Relaxed structures from a DFT study of interstitial H in amorphous In-Hf-Zn oxide (In:Hf:Zn = 3:1:2)

They can include metastable forms and reference structures, such as a clean host or a free molecule. Learned potentials proposed many of the starting structures, and made any amorphous part.

A periodic cell (HHf10In30O85Zn20, charge +1), relaxed in HSE06:
146
Lattice="12.2085 0 0 0 12.2085 0 0 0 12.2085" pbc="T T T"
O 10.319 1.202 0.126
O 5.657 6.202 0.141
Zn 5.133 8.048 0.107
O 5.46 11.605 0.198
O 11.917 11.198 0.296
O 7.168 1.866 0.481
Zn 9.01 5.589 0.533
O 6.795 8.955 0.628
O 0.472 8.281 0.691
Zn 3.806 3.025 1.035
O 2.919 11.019 0.953
Zn 7.39 12.178 0.97
O 3.644 1.156 1.129
O 1.266 5.624 1.111
Zn 0.772 3.656 1.189
O 9.471 9.011 1.466
In 2.351 9.13 1.532
O 5.441 3.779 1.578
O 0.535 1.226 1.688
O 7.954 4.568 1.887
In 11.217 10.019 1.938
Hf 6.055 5.666 2.095
O 10.246 6.106 2.148
Hf 4.683 11.748 2.091
Hf 10.675 1.183 2.155
Zn 1.708 12.044 2.224
O 11.371 3.318 2.282
O 4.54 9.449 2.302
In 0.022 6.862 2.397
O 6.685 11.249 2.517
O 8.874 1.97 2.649
Hf 6.939 2.789 2.564
O 2.389 3.378 2.583
O 7.214 7.225 2.641
Hf 6.621 9.259 2.695
Zn 2.523 5.393 2.795
O 0.898 10.382 2.832
Zn 9.792 4.333 2.896
O 4.239 6.22 2.885
O 10.178 11.582 2.913
O 5.527 1.308 3.075
In 9.246 7.601 3.247
O 2.003 7.933 3.244
Zn 3.475 1.962 3.546
O 11.261 8.392 3.517
O 3.25 12.152 3.502
O 0.764 5.386 3.76
In 0.511 3.072 3.943
O 6.222 4.595 3.885
In 3.944 7.959 4.043
O 8.272 9.33 3.997
O 11.191 1.521 4.229
O 5.715 8.875 4.54
In 0.777 9.333 4.642
O 7.28 2.546 4.696
O 9.502 4.03 4.792
In 9.488 10.735 4.84
In 9.222 1.868 4.908
O 1.659 1.462 5.029
Zn 4.62 4.35 5.019
In 5.992 1.076 5.258
O 4.207 2.414 5.33
O 8.475 6.741 5.341
Zn 12.178 0.483 5.51
In 7.584 4.795 5.514
O 11.495 10.794 5.523
Zn 7.245 8.315 5.615
O 2.627 10.005 5.599
In 2.967 12.041 5.56
O 8.335 0.083 5.7
In 0.871 5.737 5.806
O 0.372 3.623 5.923
O 2.883 4.855 5.89
O 3.913 7.383 6.028
O 0.604 7.846 6.055
O 4.98 11.656 6.089
Zn 10.598 3.879 6.422
O 5.56 5.138 6.576
O 9.166 9.155 6.554
In 2.369 2.881 6.739
O 11.168 5.64 6.889
In 4.311 9.35 6.86
O 10.011 2.004 6.957
In 9.793 7.17 7.021
O 0.258 0.418 7.441
O 6.315 1.665 7.388
O 7.947 3.978 7.438
O 6.355 8.741 7.377
O 2.918 0.884 7.535
Hf 3.746 6.065 7.531
Zn 11.271 10.859 7.512
In 8.332 0.907 7.866
O 1.6 6.079 7.9
In 5.889 3.629 7.987
Hf 0.909 8.109 8.03
In 4.943 0.209 8.123
In 8.089 9.896 8.126
O 0.757 10.133 8.222
O 3.775 3.878 8.345
O 3.119 8.104 8.289
O 9.638 11.361 8.402
In 11.445 1.949 8.524
O 1.042 3.174 8.515
O 11.185 7.859 8.504
O 3.598 10.769 8.492
Zn 0.052 5.036 8.605
O 6.895 11.536 8.572
O 8.63 6.538 8.751
Hf 1.69 11.908 8.787
Zn 6.792 7.424 8.91
O 10.689 3.842 9.079
O 5.183 6.346 9.085
In 8.632 4.46 9.338
O 8.941 1.455 9.823
O 11.838 0.367 9.922
O 6.576 3.825 10.009
O 7.518 9.077 9.976
In 2.426 3.287 10.073
Zn 10.337 7.129 10.064
In 3.126 9.156 10.053
O 5.146 0.652 10.185
O 1.16 8.164 10.172
O 2.141 1.135 10.367
O 11.97 5.9 10.597
O 1.938 10.802 10.594
In 6.475 11.065 10.563
In 9.911 11.853 10.55
O 2.732 5.385 10.667
In 4.911 5.136 10.761
O 10.303 9.687 10.794
Zn 11.237 4.108 11.013
O 4.921 9.635 10.959
Zn 5.922 2.244 11.162
In 0.133 9.701 11.171
O 4.156 3.224 11.324
O 9.326 4.173 11.392
In 3.534 0.108 11.532
O 0.615 3.109 11.55
Hf 1.472 6.607 11.535
O 9.127 7.08 11.55
Zn 8.813 2.3 11.666
O 8.238 11.208 11.705
In 0.315 0.975 11.8
H 4.792 10.157 11.787
Hf 8.609 8.972 11.874
O 3.118 7.969 12.042

A periodic cell (HHf10In30O85Zn20, charge -1), relaxed in r2SCAN:
146
Lattice="12.2085 0 0 0 12.2085 0 0 0 12.2085" pbc="T T T"
O 10.301 1.178 0.148
O 5.66 6.261 0.094
O 5.409 11.403 0.187
O 11.912 11.229 0.327
O 7.201 1.84 0.457
H 2.464 3.851 0.527
Zn 9.015 5.589 0.57
O 6.807 8.967 0.598
O 0.434 8.387 0.743
Zn 3.794 3.09 0.865
Zn 7.361 12.149 0.903
O 3.887 1.216 1.075
O 1.191 5.712 1.143
O 2.843 11.138 1.05
Zn 0.876 3.613 1.153
O 5.462 3.77 1.479
O 9.449 9.031 1.52
In 2.349 9.206 1.558
O 0.572 1.286 1.706
O 7.947 4.597 1.897
Hf 6.003 5.682 2.034
In 11.218 10.033 1.957
Hf 4.699 11.789 2.084
Hf 10.687 1.217 2.158
O 10.226 6.135 2.189
O 11.413 3.343 2.254
O 4.518 9.49 2.334
In 0.005 6.923 2.437
Zn 1.688 12.121 2.364
Hf 6.949 2.821 2.541
O 6.704 11.267 2.492
O 7.161 7.23 2.636
O 8.903 2.04 2.653
Hf 6.597 9.271 2.67
Zn 2.489 5.332 2.8
O 4.185 6.233 2.8
Zn 9.851 4.344 2.91
O 0.865 10.466 2.904
O 10.164 11.618 2.924
O 2.381 3.372 3.004
O 5.585 1.323 3.114
In 9.205 7.604 3.297
O 1.969 8.004 3.269
O 3.29 0.024 3.521
Zn 3.636 2.027 3.539
O 11.222 8.445 3.579
O 6.144 4.573 3.824
O 0.718 5.445 3.78
In 0.526 3.085 3.994
In 3.936 7.953 4.006
O 8.223 9.357 3.995
O 11.206 1.53 4.24
O 5.702 8.889 4.547
O 7.299 2.603 4.702
In 0.772 9.38 4.683
O 9.539 4.073 4.807
In 9.478 10.742 4.837
In 9.242 1.912 4.924
Zn 4.573 4.302 4.999
O 1.623 1.432 5.159
In 6.077 1.049 5.291
O 8.439 6.762 5.328
O 4.26 2.35 5.413
In 7.552 4.8 5.469
Zn 12.15 0.51 5.584
Zn 7.209 8.332 5.644
O 2.621 10.072 5.6
O 11.47 10.824 5.576
In 3.004 12.118 5.595
O 8.287 0.106 5.685
In 0.856 5.751 5.815
O 2.87 4.849 5.877
O 0.341 3.635 5.982
O 3.905 7.379 5.987
O 0.625 7.875 6.076
O 5.01 11.634 6.125
Zn 10.573 3.9 6.505
O 5.554 5.132 6.51
O 9.132 9.154 6.507
In 2.347 2.883 6.785
In 4.286 9.386 6.816
O 11.179 5.677 6.893
O 10.022 1.984 6.963
In 9.782 7.179 7.041
O 6.357 1.658 7.43
O 7.966 3.995 7.39
O 6.304 8.821 7.396
O 0.254 0.442 7.51
Hf 3.726 6.066 7.499
O 2.952 0.916 7.618
Zn 11.313 10.859 7.565
In 8.349 0.892 7.899
O 1.594 6.073 7.914
In 5.893 3.653 7.963
Hf 0.918 8.126 8.048
In 8.133 9.885 8.132
In 4.988 0.187 8.168
O 3.113 8.104 8.236
O 0.809 10.154 8.243
O 3.762 3.912 8.305
O 9.673 11.355 8.414
O 11.189 7.972 8.502
O 3.584 10.79 8.512
In 11.389 1.934 8.632
O 1.033 3.164 8.565
Zn 0.071 5.026 8.625
O 6.941 11.511 8.652
O 8.829 6.518 8.808
Hf 1.711 11.942 8.827
O 10.684 3.883 9.05
O 5.167 6.293 9.03
Zn 6.273 7.848 9.176
In 8.63 4.511 9.318
O 9.126 1.498 9.797
O 11.879 0.287 9.963
O 6.661 3.807 9.974
Zn 10.339 7.117 10.033
O 7.692 9.014 9.967
In 3.173 9.159 10.041
In 2.415 3.299 10.129
O 5.192 0.571 10.225
O 1.193 8.176 10.189
O 2.16 1.14 10.435
O 5.159 9.087 10.434
O 11.997 5.927 10.595
O 1.997 10.801 10.645
In 6.367 10.821 10.616
In 9.924 11.829 10.6
In 4.958 5.12 10.74
O 2.749 5.41 10.692
O 10.339 9.689 10.843
Zn 11.197 4.168 11.025
Zn 5.987 2.183 11.114
O 4.297 3.171 11.107
In 0.173 9.726 11.194
O 9.311 4.183 11.416
O 0.483 3.08 11.474
In 3.569 0.046 11.554
Hf 1.496 6.626 11.564
O 9.216 7.073 11.617
Zn 8.848 2.312 11.658
O 8.215 11.18 11.677
In 0.349 0.968 11.823
Hf 8.662 8.949 11.899
O 3.106 8.04 12.094
Zn 5.13 8.156 12.203

A periodic cell (HHf10In30O85Zn20, charge -1), relaxed in HSE06:
146
Lattice="12.2085 0 0 0 12.2085 0 0 0 12.2085" pbc="T T T"
O 5.639 6.248 0.105
O 10.3 1.165 0.155
O 5.406 11.433 0.183
O 11.993 11.223 0.354
O 7.184 1.844 0.462
H 2.526 3.942 0.558
Zn 9.025 5.598 0.556
O 6.823 8.973 0.592
O 0.447 8.381 0.745
Zn 3.819 3.077 0.841
Zn 7.343 12.146 0.893
O 2.86 11.103 1.044
O 3.83 1.202 1.082
O 1.186 5.719 1.148
Zn 0.937 3.54 1.192
O 5.458 3.77 1.515
O 9.469 9.053 1.507
In 2.354 9.187 1.561
O 0.571 1.289 1.685
O 7.944 4.588 1.878
Hf 6.018 5.673 2.044
In 11.229 10.045 1.962
Hf 4.688 11.775 2.083
Hf 10.697 1.23 2.168
O 10.219 6.134 2.198
O 11.419 3.337 2.282
O 4.537 9.478 2.323
Zn 1.682 12.099 2.319
In 12.203 6.912 2.429
Hf 6.949 2.811 2.543
O 6.689 11.265 2.49
O 7.183 7.229 2.617
O 8.909 2.044 2.655
Hf 6.611 9.269 2.662
Zn 2.473 5.332 2.782
O 4.197 6.197 2.843
Zn 9.838 4.335 2.905
O 0.865 10.456 2.917
O 10.186 11.625 2.931
O 2.321 3.364 2.998
O 5.569 1.323 3.107
In 9.215 7.618 3.285
O 2.005 8.016 3.278
O 3.273 0.017 3.515
Zn 3.594 2.016 3.525
O 11.236 8.434 3.561
O 6.186 4.583 3.84
O 0.715 5.47 3.796
In 0.503 3.099 4.023
In 3.96 7.927 4.012
O 8.246 9.362 3.987
O 11.2 1.533 4.255
O 5.725 8.851 4.517
O 7.301 2.581 4.694
In 0.784 9.367 4.68
O 9.527 4.059 4.808
In 9.478 10.752 4.834
In 9.239 1.905 4.931
Zn 4.59 4.332 5.002
O 1.627 1.436 5.172
In 6.04 1.087 5.284
O 8.449 6.758 5.34
O 4.246 2.388 5.383
In 7.565 4.808 5.476
Zn 12.161 0.482 5.564
O 2.605 10.093 5.633
O 11.458 10.807 5.577
In 3.003 12.12 5.586
O 8.316 0.107 5.691
Zn 7.214 8.335 5.65
In 0.858 5.765 5.822
O 2.867 4.861 5.885
O 0.347 3.649 5.995
O 3.895 7.395 6.001
O 0.633 7.885 6.085
O 5.005 11.674 6.105
Zn 10.57 3.912 6.491
O 5.561 5.144 6.521
O 9.094 9.135 6.527
In 2.373 2.89 6.776
In 4.242 9.378 6.844
O 11.182 5.684 6.898
O 10.02 1.99 6.976
In 9.772 7.171 7.059
O 6.348 1.667 7.426
O 7.961 3.992 7.385
O 6.266 8.844 7.392
O 0.277 0.42 7.497
Hf 3.722 6.063 7.505
O 2.965 0.916 7.609
Zn 11.308 10.863 7.571
In 8.339 0.9 7.894
O 1.591 6.083 7.912
In 5.899 3.661 7.961
Hf 0.903 8.125 8.061
In 8.109 9.899 8.13
In 4.988 0.186 8.153
O 3.776 3.915 8.298
O 3.097 8.106 8.26
O 0.795 10.15 8.269
O 9.65 11.367 8.399
O 11.176 7.976 8.504
O 3.584 10.789 8.497
In 11.455 1.939 8.569
O 1.069 3.164 8.557
Zn 0.076 5.017 8.619
O 6.922 11.512 8.648
O 8.871 6.449 8.814
Hf 1.735 11.928 8.818
O 5.148 6.304 9.046
O 10.706 3.834 9.059
Zn 6.23 7.883 9.17
In 8.649 4.454 9.313
O 8.991 1.488 9.824
O 11.831 0.332 9.949
O 6.66 3.817 9.96
Zn 10.349 7.069 10.031
O 7.688 9.018 9.955
In 2.421 3.29 10.136
In 3.161 9.15 10.059
O 5.166 0.558 10.211
O 1.177 8.177 10.205
O 2.15 1.125 10.427
O 5.144 9.114 10.445
O 12.011 5.904 10.583
O 2.008 10.798 10.635
In 6.354 10.835 10.611
In 9.879 11.863 10.56
In 4.952 5.124 10.739
O 2.747 5.398 10.693
O 10.346 9.76 10.859
Zn 11.226 4.14 11.027
Zn 5.998 2.173 11.073
O 4.306 3.172 11.089
In 0.172 9.732 11.205
O 9.334 4.179 11.412
O 0.523 3.07 11.498
In 3.558 0.046 11.557
Hf 1.497 6.618 11.569
O 9.238 7.102 11.622
Zn 8.841 2.315 11.684
O 8.193 11.187 11.657
In 0.319 0.965 11.806
Hf 8.675 8.976 11.887
O 3.104 8.034 12.088
Zn 5.14 8.156 12.206

A periodic cell (HHf10In30O85Zn20, charge -1), relaxed in r2SCAN:
146
Lattice="12.2085 0 0 0 12.2085 0 0 0 12.2085" pbc="T T T"
O 10.322 1.176 0.129
Zn 5.026 8.254 0.143
H 7.206 5.912 0.19
O 5.396 11.418 0.181
Zn 8.803 5.635 0.447
O 4.965 6.312 0.39
O 12.021 11.227 0.39
O 7.184 1.828 0.463
O 6.844 8.92 0.569
O 0.368 8.351 0.767
Zn 7.385 12.155 0.927
Zn 3.821 3.086 1.041
O 3.819 1.194 1.077
O 1.261 5.638 1.095
O 2.877 11.088 1.059
Zn 0.758 3.664 1.192
O 5.556 3.743 1.448
O 9.387 9.069 1.56
In 2.317 9.173 1.572
O 0.564 1.274 1.735
In 11.23 9.962 1.946
O 8.069 4.432 2.018
Hf 6.14 5.633 1.954
Hf 4.698 11.802 2.076
Hf 10.67 1.131 2.161
O 10.221 6.14 2.167
O 4.563 9.277 2.201
O 11.34 3.301 2.267
Zn 1.667 12.065 2.316
In 12.197 6.861 2.393
O 2.423 3.379 2.533
O 6.683 11.248 2.482
Hf 6.988 2.778 2.587
Hf 6.653 9.243 2.635
O 8.845 1.802 2.679
O 7.176 7.207 2.702
Zn 2.51 5.417 2.754
Zn 9.836 4.377 2.913
O 0.902 10.389 2.896
O 10.225 11.54 2.948
O 5.519 1.315 3.12
O 4.283 5.985 3.111
O 2.017 7.882 3.236
In 9.221 7.579 3.313
Zn 3.504 1.995 3.546
O 3.272 12.159 3.515
O 11.249 8.394 3.577
O 0.74 5.348 3.73
O 6.265 4.536 3.797
In 0.498 3.061 3.93
In 4.013 7.873 3.978
O 8.233 9.328 4.027
O 11.203 1.498 4.23
O 5.695 8.951 4.527
O 7.304 2.548 4.745
In 0.774 9.334 4.676
O 9.542 4.02 4.81
In 9.239 1.847 4.925
Zn 4.58 4.514 4.86
In 9.491 10.708 4.867
O 1.651 1.468 4.999
In 5.965 1.114 5.295
O 4.199 2.487 5.321
O 8.436 6.742 5.363
Zn 12.184 0.482 5.527
In 7.565 4.763 5.485
Zn 7.202 8.339 5.634
O 2.579 10.064 5.635
O 11.499 10.796 5.571
In 2.963 12.09 5.583
O 8.323 0.063 5.735
In 0.862 5.736 5.786
O 0.377 3.61 5.927
O 2.866 4.903 5.867
O 3.928 7.409 5.997
O 0.631 7.836 6.054
O 4.975 11.663 6.128
Zn 10.604 3.878 6.461
O 5.541 5.15 6.504
O 9.14 9.141 6.537
In 2.397 2.921 6.731
In 4.295 9.405 6.791
O 11.194 5.645 6.881
O 10.02 2.001 6.961
In 9.764 7.141 7.059
O 0.271 0.442 7.449
O 6.303 1.683 7.424
O 7.934 3.966 7.439
O 6.295 8.834 7.4
O 2.932 0.931 7.547
Hf 3.728 6.095 7.505
Zn 11.295 10.863 7.557
In 8.316 0.921 7.885
O 1.603 6.092 7.904
In 5.874 3.696 7.996
Hf 0.92 8.138 8.027
In 8.119 9.906 8.131
In 4.973 0.21 8.191
O 3.115 8.132 8.236
O 0.794 10.17 8.237
O 3.756 3.896 8.311
O 9.657 11.39 8.401
O 1.052 3.173 8.519
O 11.189 7.969 8.461
O 3.57 10.822 8.515
In 11.43 1.944 8.564
Zn 0.082 5.025 8.607
O 6.909 11.521 8.68
O 8.883 6.436 8.842
Hf 1.708 11.953 8.801
O 10.718 3.845 9.084
O 5.152 6.301 9.077
Zn 6.223 7.888 9.208
In 8.639 4.436 9.359
O 9.017 1.54 9.802
O 11.867 0.347 9.945
O 6.556 3.843 10.046
Zn 10.413 7.07 9.998
O 7.695 9.008 9.964
In 3.156 9.177 10.042
In 2.441 3.311 10.071
O 5.142 0.658 10.241
O 1.134 8.184 10.155
O 2.161 1.152 10.396
O 12.04 5.876 10.548
O 5.137 9.101 10.495
O 2.723 5.43 10.625
O 1.976 10.826 10.628
In 6.372 10.819 10.641
In 9.882 11.9 10.565
In 4.928 5.21 10.859
O 10.35 9.817 10.857
Zn 11.244 4.138 11.036
Zn 5.896 2.25 11.194
In 0.171 9.741 11.198
O 4.144 3.276 11.332
O 9.357 4.165 11.424
In 3.544 0.032 11.544
Hf 1.496 6.632 11.518
O 0.618 3.118 11.556
O 9.5 7.175 11.647
Zn 8.818 2.319 11.696
O 8.21 11.195 11.683
In 0.357 0.977 11.825
Hf 8.714 8.956 11.882
O 2.966 8.132 12.025

A periodic cell (HHf10In30O85Zn20, charge -1), relaxed in HSE06:
146
Lattice="12.2085 0 0 0 12.2085 0 0 0 12.2085" pbc="T T T"
O 10.321 1.159 0.142
H 7.223 5.959 0.217
Zn 5.038 8.25 0.166
O 5.401 11.446 0.18
Zn 8.822 5.639 0.425
O 4.999 6.298 0.381
O 12.093 11.215 0.399
O 7.174 1.824 0.464
O 6.874 8.935 0.577
O 0.389 8.339 0.768
Zn 7.366 12.141 0.914
Zn 3.842 3.078 1.042
O 3.769 1.191 1.058
O 1.243 5.642 1.101
O 2.914 11.05 1.068
Zn 0.765 3.649 1.202
O 5.556 3.748 1.477
O 9.436 9.075 1.541
In 2.337 9.14 1.571
O 0.556 1.26 1.727
In 11.257 9.969 1.946
O 8.071 4.419 1.995
Hf 6.171 5.627 1.953
Hf 4.687 11.849 2.071
Hf 10.678 1.139 2.177
O 10.223 6.141 2.186
O 4.576 9.157 2.171
O 11.35 3.299 2.291
Zn 1.663 12.033 2.273
In 12.191 6.859 2.396
O 2.402 3.384 2.528
O 6.644 11.252 2.487
Hf 6.995 2.775 2.594
Hf 6.645 9.243 2.636
O 8.853 1.804 2.69
O 7.187 7.215 2.709
Zn 2.494 5.423 2.757
Zn 9.827 4.374 2.916
O 0.921 10.358 2.897
O 10.261 11.539 2.953
O 5.484 1.347 3.111
O 4.287 5.941 3.145
O 2.046 7.867 3.237
In 9.229 7.603 3.288
O 3.258 12.163 3.513
Zn 3.436 1.997 3.561
O 11.263 8.389 3.57
O 0.729 5.358 3.746
O 6.315 4.543 3.808
In 0.482 3.075 3.954
In 4.037 7.839 3.977
O 8.252 9.341 4.007
O 11.2 1.507 4.246
O 5.695 8.946 4.517
O 7.302 2.518 4.74
In 0.787 9.324 4.674
O 9.527 4.005 4.815
In 9.235 1.839 4.938
Zn 4.588 4.552 4.851
In 9.507 10.704 4.864
O 1.655 1.476 5
In 5.895 1.189 5.298
O 4.175 2.54 5.307
O 8.441 6.744 5.371
Zn 12.184 0.472 5.524
In 7.576 4.779 5.491
Zn 7.208 8.356 5.631
O 11.505 10.78 5.573
In 2.957 12.09 5.58
O 2.571 10.08 5.653
O 8.4 0.052 5.758
In 0.86 5.746 5.794
O 0.383 3.618 5.939
O 2.851 4.916 5.889
O 3.921 7.418 6.002
O 0.651 7.842 6.056
O 4.969 11.718 6.105
Zn 10.599 3.888 6.458
O 5.532 5.156 6.514
O 9.098 9.13 6.542
In 2.405 2.935 6.739
In 4.263 9.394 6.805
O 11.195 5.657 6.874
O 10.017 2.011 6.978
In 9.756 7.14 7.06
O 0.283 0.431 7.447
O 6.302 1.692 7.429
O 7.919 3.983 7.432
O 6.264 8.855 7.401
O 2.935 0.935 7.537
Hf 3.722 6.093 7.505
Zn 11.297 10.865 7.563
In 8.319 0.908 7.879
O 1.597 6.105 7.912
In 5.873 3.703 7.996
Hf 0.911 8.138 8.034
In 8.102 9.912 8.131
In 4.978 0.206 8.177
O 3.105 8.135 8.247
O 3.76 3.896 8.317
O 0.792 10.171 8.259
O 11.177 7.986 8.442
O 9.648 11.38 8.403
In 11.462 1.944 8.537
O 1.069 3.17 8.524
O 3.576 10.821 8.491
Zn 0.083 5.018 8.601
O 6.9 11.521 8.677
O 8.91 6.402 8.832
Hf 1.728 11.945 8.797
O 10.721 3.818 9.073
O 5.128 6.313 9.092
Zn 6.191 7.915 9.207
In 8.643 4.416 9.346
O 8.958 1.52 9.81
O 11.844 0.372 9.943
O 6.552 3.854 10.031
Zn 10.416 7.056 9.983
O 7.693 9.014 9.957
In 3.156 9.161 10.05
In 2.443 3.298 10.081
O 5.122 0.641 10.227
O 1.12 8.186 10.162
O 2.152 1.139 10.398
O 12.038 5.868 10.534
O 5.128 9.123 10.515
In 9.864 11.91 10.544
O 2.704 5.405 10.649
O 2.006 10.818 10.621
In 6.367 10.827 10.639
In 4.905 5.209 10.853
O 10.368 9.854 10.875
Zn 11.246 4.127 11.016
Zn 5.898 2.243 11.167
In 0.183 9.744 11.202
O 4.15 3.275 11.324
O 9.354 4.157 11.402
In 3.539 0.018 11.538
Hf 1.482 6.63 11.523
O 0.612 3.107 11.565
O 9.509 7.194 11.635
Zn 8.816 2.31 11.704
O 8.201 11.197 11.665
In 0.333 0.979 11.821
Hf 8.728 8.973 11.876
O 2.961 8.11 12.009

A periodic cell (HHf10In30O85Zn20, charge -1), relaxed in r2SCAN:
146
Lattice="12.2085 0 0 0 12.2085 0 0 0 12.2085" pbc="T T T"
Zn 5.138 8.286 0.06
O 5.452 11.61 0.138
O 10.307 1.172 0.165
O 5.455 6.298 0.227
O 7.181 1.916 0.449
O 6.902 8.978 0.515
O 12.078 11.266 0.496
O 0.24 5.585 0.634
Zn 9.052 5.622 0.558
H 3.686 5.981 0.74
O 0.506 8.38 0.844
Zn 7.402 0.023 0.891
Zn 3.685 3.174 0.936
O 2.797 5.599 0.872
O 2.885 11.024 1.02
O 3.667 1.247 1.112
Zn 0.651 3.78 1.194
O 5.353 3.781 1.643
O 9.43 9.041 1.566
In 2.496 9.065 1.73
O 7.901 4.562 1.761
O 0.514 1.226 1.899
O 4.771 9.598 2.036
In 11.248 9.984 2.012
Hf 4.736 11.73 2.032
Hf 6.088 5.679 2.108
Hf 10.62 1.122 2.188
In 11.995 6.865 2.227
O 11.318 3.287 2.33
O 10.059 6.094 2.306
Zn 1.684 11.97 2.27
O 6.799 11.3 2.461
Hf 6.916 2.81 2.575
O 2.288 3.372 2.585
O 7.236 7.243 2.606
Hf 6.705 9.297 2.598
O 8.867 2.01 2.665
Zn 2.645 5.332 2.83
Zn 9.722 4.259 2.901
O 10.128 11.532 2.948
O 5.579 1.288 3.048
O 0.931 10.305 2.98
Zn 3.623 1.978 3.334
O 4.385 6.043 3.259
In 9.193 7.616 3.433
O 3.298 12.176 3.476
O 1 5.918 3.597
O 11.232 8.394 3.599
In 0.576 2.734 3.816
O 6.4 4.55 3.839
In 3.758 7.989 4.002
O 8.184 9.331 4.146
O 11.121 1.407 4.283
O 5.631 8.85 4.355
O 7.265 2.511 4.723
O 9.484 4.045 4.817
In 0.65 9.464 4.835
Zn 4.627 4.496 4.869
In 9.451 10.745 4.895
In 9.196 1.872 4.959
O 1.56 1.365 5.128
O 4.168 2.466 5.19
In 5.953 1.076 5.271
O 8.384 6.796 5.436
In 2.971 12.09 5.534
O 0.409 3.715 5.636
In 7.592 4.777 5.576
Zn 6.975 8.226 5.572
O 2.563 10.072 5.648
Zn 12.041 0.502 5.728
In 0.901 5.803 5.673
O 11.431 10.824 5.652
O 8.29 0.077 5.779
O 2.901 4.905 5.831
O 3.955 7.44 6.02
O 0.642 7.894 6.107
O 4.976 11.638 6.103
Zn 10.725 3.864 6.343
O 5.584 5.133 6.495
In 2.389 2.908 6.648
O 9.401 9.243 6.649
O 11.22 5.664 6.813
O 10.073 2.024 6.94
In 4.222 9.418 6.873
In 9.792 7.163 7.071
O 6.305 8.846 7.344
O 6.293 1.678 7.394
O 2.946 0.921 7.528
O 7.952 3.904 7.472
Hf 3.725 6.088 7.495
O 0.272 0.499 7.564
Zn 11.097 10.345 7.628
O 1.621 6.09 7.79
In 8.322 0.941 7.891
In 5.891 3.672 7.999
Hf 0.943 8.08 8.118
In 8.07 9.938 8.064
In 4.941 0.225 8.165
O 0.79 10.133 8.208
O 3.786 3.888 8.264
O 3.113 8.109 8.297
O 1.05 3.2 8.397
O 9.643 11.384 8.443
Zn 0.089 5.009 8.511
O 11.162 8.09 8.479
O 3.58 10.797 8.507
In 11.396 1.935 8.642
O 6.888 11.548 8.657
O 8.916 6.417 8.827
Hf 1.678 11.939 8.778
O 5.212 6.331 9.013
O 10.747 3.842 9.112
Zn 6.286 7.9 9.197
In 8.693 4.411 9.365
O 9.046 1.571 9.796
O 7.756 9.027 9.926
O 11.865 0.344 10.039
In 2.429 3.308 9.986
O 6.59 3.859 10.044
Zn 10.41 7.068 10.002
In 3.179 9.184 10.099
O 5.114 0.702 10.198
O 1.187 8.198 10.25
O 2.152 1.175 10.348
O 12.089 5.954 10.286
O 2.716 5.465 10.404
O 5.192 9.157 10.439
O 1.996 10.853 10.627
In 6.394 10.878 10.621
In 9.904 11.887 10.552
In 4.901 5.206 10.738
O 10.436 9.804 10.938
Zn 11.344 4.302 11.064
Zn 5.9 2.26 11.155
O 4.151 3.296 11.264
In 0.265 9.777 11.312
O 9.423 4.2 11.445
In 3.52 0.1 11.545
O 0.652 3.104 11.561
Hf 1.527 6.559 11.554
O 9.356 7.117 11.631
Zn 8.857 2.361 11.704
O 8.231 11.225 11.664
In 0.354 1.019 11.892
Hf 8.751 8.987 11.874
O 3.117 8.097 12.044
